DFT results

compound	space group	case	method	remark	result
single Sb adatom on the Mo(110) surface	-	-	r2SCAN+rVV10	-	minimum adatom–Mo distance in the ground-state adsorption geometry 2.71 Å; vertical distance above the outermost atom of the clean surface, at the minimum-energy site 2.14 Å; atoms-in-molecules (AIM) charge at the lowest-energy site -0.42 e; abs(ms) of the adatom from Hirshfeld partitioning, lowest-energy adsorption site 0.00 μB
AlHI₂ surface species on an Al₃Ta(110) slab with aluminum termination	-	-	RPBE//rev-vdW-DF2	the same calculation in rev-vdW-DF2 missed its lab check on binding energies	Gibbs adsorption energy within the harmonic approximation at 200 °C and 10 Pa -0.33 eV; Gibbs adsorption energy within the harmonic approximation at 300 °C and 10 Pa -0.05 eV; Gibbs adsorption energy within the harmonic approximation at 400 °C and 10 Pa 0.22 eV
fluorine interstitial in the subsurface region of Ru(0001)	-	most favorable subsurface site in the 2.15–4.3 Å depth range for the most weakly adsorbed atom at a coverage of 10.5 F atoms per nm² (6 per supercell), the rest left on the surface	rev-vdW-DF2	-	height h of F above the top atoms of the bare surface -3.42 Å; shortest F–Ru distance 1.96 Å; d(F–F) to the nearest other atom of the adlayer 5.53 Å; q_Bader(F) -0.67 e
AlH(N(CH₃)₂) adsorbed on Al/Rh-terminated RhAl(110)	-	-	rev-vdW-DF2	-	net QTAIM charge on the adsorbate 0.89 e; ΔΦ upon adsorption (1 adsorbate per 1.01 nm²) -0.54 eV; highest adsorbate normal-mode frequency (harmonic approximation) 2994 1/cm
HCl on the clean bixbyite In₂O₃(111) surface	-	undissociated, 0.56 molecules/nm²	rev-vdW-DF2//r2SCAN+rVV10	not checked against measurements; at best metastable, as a reacted form is lower in r2SCAN+rVV10	binding energy to the surface (negative if bound) -0.31 eV
the gas-phase dissociation SiMe2(OtBu) → SiMe2 + OtBu	-	-	ωB97M-V//ωB97X-D3(BJ)	not checked against measurements	bond cleavage energy at 0 K 3.66 eV
gaseous SnCpMe3	-	name: (cyclopentadienyl)trimethyltin	binary-encounter-Bethe (BEB) theory on Hartree-Fock orbitals with an ωB97M-V threshold	not checked against measurements	electron-impact ionisation rate coefficient for Maxwellian electrons at kT = 2 eV 9.6e-16 m³/s; electron-impact ionisation rate coefficient for Maxwellian electrons at kT = 3 eV 6.3e-15 m³/s; electron-impact ionisation rate coefficient for Maxwellian electrons at kT = 5 eV 3.6e-14 m³/s; electron-impact ionisation rate coefficient for Maxwellian electrons at kT = 10 eV 1.7e-13 m³/s
bare Si(100) in the p(2×2) buckled-dimer reconstruction	-	surface Si atom (bonded to 3 Si, and to P of the adsorbate; 0.5 Å below the adsorbate-free surface's top heavy atom) beside intact adsorbed PCl3, adsorbed at an areal density of 0.85/nm²	r2SCAN ΔSCF on r2SCAN+rVV10 geometries	its lab check passed, but had no case like this; at best metastable, as a reacted form is lower	Si 2p3/2 XPS binding energy referred to the vacuum level of the surface before adsorption and calibrated to a single measured peak 104.85 eV; EB(Si 2p3/2) − EB(substrate Si 2p3/2) 0.61 eV; initial-state contribution to the Si 2p3/2 core-level shift relative to the substrate peak 0.54 eV; final-state term of ΔEB(Si 2p3/2) relative to the substrate peak 0.07 eV
the reaction SiH3Cl* → SiH3* + Cl* on Si-terminated NiSi2(111)	-	-	RPBE//rev-vdW-DF2	the reactant is unbound in this method, so this means little	activation barrier relative to the adsorbed reactant 0.76 eV
an adlayer of NO on N/Ti-terminated TiN(100)	-	1.07 nm² cell	optB88-vdW//rev-vdW-DF2	not checked against measurements; the surface itself rearranges	ΔE_ads per adsorbate (mean, 13.0 nm^-2, negative = exothermic) -1.60 eV; ΔE_ads per adsorbate (mean, 14.9 nm^-2, negative = exothermic) -1.49 eV
P substituting for Cu at the coincidence interface of Al-terminated θ-CuAl2(001) with TiN(001)	-	one solute atom per 0.72 nm², matched at 1:4 surface cells, rotated by 0°, TiN strained by 0.3% and 0.3%	GGA-PBEsol	not checked against measurements; an idealized interface, with no sites tried inside the TiN; the solute relaxes over 1 Å off that site	minimum segregation energy over all sites, relative to a substitutional site in bulk CuAl₂ (negative if bound) 0.19 eV
amorphous InGaZnO_x (In/Ga/Zn molar ratio 1/4/1)	-	Ga atom (neighbours O at 1.82, 1.87 and 1.89 Å; nearest metal Ga at 2.97 Å; 1.66 Å from the defect) with the most spin in its sphere at an O vacancy (charge +1; the missing O was bonded to 3 Ga and 1 Zn; nearest metals Ga at 1.7 Å, Ga at 2.0 Å, Ga at 2.4 Å, Zn at 2.6 Å and Ga at 3.6 Å)	HSE06 on r2SCAN geometries	a learned potential made the glass; this form is never the stable one in HSE06	local s spin magnetization inside the PAW sphere 0.095 electrons; p spin population ρp inside the atom's PAW sphere 0.104 electrons; spin-up minus spin-down d occupation in the atom's PAW sphere 0.013 electrons
initially uncovered monoclinic-phase HfO₂ (1̄11) facet following adsorption of 10.7 HCl per square nanometre	-	removal of one surface atom as H2O(g), 1.31 nm² surface cell	rev-vdW-DF2//r2SCAN+rVV10	not checked against measurements; a rebuilt layer, which a real surface needn't reach; an upper bound	energy cost of removal at the easiest site found, with any ligands abstracted from the surface 0.86 eV
SiO₂(101) (α-cristobalite, 4.9 single silanols/nm²)	-	band of the C-H stretch of CH bonded to two C and Hf (5 modes per cell) at the reacting site before the step O-Hf(C5H5)(NMe2)2* → O-HfH(C5H5)(NMe2)* + MeN=CH2 (earlier: HfCp(NMe2)3 binds at O-H and loses NMe2 as HNMe2), cell area 1.6 nm²	rev-vdW-DF2	-	average bond length for the stretching mode 1.089 Å
formation of TaF₄ and HF from TaF₅ and a free H atom via gas-phase abstraction	-	-	transition-state theory with Eckart tunneling on ωB97M-V//ωB97X-D3(BJ)	not checked against measurements; strong spin-orbit coupling is left out	log₁₀ reaction probability per collision (100 °C, high-pressure limit) -12.2; log₁₀ reaction probability per collision (200 °C, high-pressure limit) -10.1; log₁₀ reaction probability per collision (300 °C, high-pressure limit) -8.7; log₁₀ reaction probability per collision (400 °C, high-pressure limit) -7.7
trinickel aluminide (Ni₃Al)	Pm3̄m	Oᵢ, p(H₂O) = p(H₂) = 1 bar, assuming no compound formation	r²SCAN	not checked against measurements; run without spin, though r2SCAN would give the crystal moments	log₁₀ solubility of O (O/host atomic ratio) at 100 °C -27.8; log₁₀ solubility of O (O/host atomic ratio) at 400 °C -16.4; log₁₀ solubility of O (O/host atomic ratio) at 800 °C -10.9
gas-phase reaction Sb(CF3)Cl2 → SbCl2 + CF3	-	-	r2SCAN-D4//PBE0-D3(BJ)	-	bond dissociation enthalpy (BDE) at 298 K 202.4 kJ mol⁻¹
cleavage of the CF₂–CH₂F bond in gas-phase CH₂FCF₂	-	parent molecule: 1,1,2-trifluoroethyl radical	ωB97M-V//ωB97X-D3(BJ)	not checked against measurements	bond cleavage energy at 0 K 2.34 eV
the gas-phase dissociative electron attachment e⁻ + SnH2(PH3) → SnH2⁻ + PH3	-	-	B2GP-PLYP-D3(BJ)//ωB97X-D3(BJ)	not checked against measurements	thermodynamic energy threshold E_thr at 0 K -0.44 eV
polar Pca2₁ phase of Hf₀.₅Zr₀.₅O₂ with 12.5 cat.% La and 12.5 cat.% Nb	-	zero stress, single Hf₁₂Zr₁₂La₄Nb₄O₆₄ SQS, homogeneous polarization switching via Pbcm, O ions crossing the cation planes	DFT-LDA	the same calculation in r2SCAN+rVV10 missed its lab check; real films switch at far lower fields	intrinsic coercive field from the maximum slope of the switching path, forward 14.0 MV/cm; Ec (intrinsic, max. path slope, backward) 14.1 MV/cm
NaCl-type AlN with 12.5% B and 12.5% Y substitution on the cation sublattice	-	no applied stress, one SQS realization with cell contents Al₃₆B₆Y₆N₄₈	r2SCAN+rVV10	-	effective coordination number of aluminum 5.1; average bond length lav of Al 2.010 Å; effective coordination number of yttrium 5.6; average bond length lav of Y 2.288 Å; effective coordination number of boron 3.0; average bond length lav of B 1.485 Å
Ni(CO)₄ adsorbed on Ni-terminated δ-Ni₂Si(100) (axes b < a < c)	-	-	detailed balance with unit sticking on optB88-vdW//rev-vdW-DF2	the same calculation in rev-vdW-DF2 missed its lab check on binding energies; some starts fell apart, so it may be short-lived	log10(k_des/s⁻¹) at 200 °C -4.6; log10(k_des/s⁻¹) at 300 °C -0.9; log10(k_des/s⁻¹) at 400 °C 1.7
F-43m SiGe containing 8.7×10²⁰ cm⁻³ of Sn_Si defects (3.7% of Si sites)	-	chemically ordered alloy, periodic neutral impurities, r2SCAN lattice of the undoped host	r²SCAN	not checked against measurements	mean Δa/a0 (free cell) 0.368 %; dopant-induced linear strain normalized to dopant density 4.23 Å3; computed bandgap shift caused solely by the dopants' lattice strain 0.017 eV
gas-phase reaction Zr(iPr)(NMe2)3 → ZrH(NMe2)3 + propene	-	-	PBE0-D3(BJ)	-	magnitude of the imaginary frequency at the transition state 187 1/cm; dTS(C-H), breaking bond 1.904 Å; dTS(Zr-C), breaking bond 2.588 Å; Zr-H distance of the forming bond at the TS 1.900 Å